crystal, space group, system, functional, result
Na2BaCuGaSi3, Pmn21, "temperature: 300, carriers: electrons, doping: 19", r2SCAN, AMSET n-type PF_best/PF_worst at 300 K and the optimal doping for the best axis 27.7; electron deformation potential 1.4 eV; ε∞ (AMSET input) 16.7; static dielectric constant εs (AMSET input) 25.6; ħω_po 14 meV; AMSET input longitudinal modulus 66 GPa
La3BiO2S4, P21/m, "temperature: 300, carriers: electrons, doping: 19", r2SCAN, AMSET n-type PF_best/PF_worst at 300 K and the optimal doping for the best axis 1000; peak n-type ZT at 300 K with an assumed lattice thermal conductivity 0.31; electron deformation potential 1.3 eV; ε∞ (AMSET input) 6.1
LiGa2SbSe2, P63mc, "temperature: 300, carriers: electrons, doping: 19", r2SCAN, AMSET n-type PF_best/PF_worst at 300 K and the optimal doping for the best axis 6.4; peak n-type ZT at 300 K with an assumed lattice thermal conductivity 0.26; electron deformation potential 5.5 eV; ε∞ (AMSET input) 7.6